cubic F6MgSn (Fm-3m) by r2SCAN0 -> calculated smallest direct gap 8.967 eV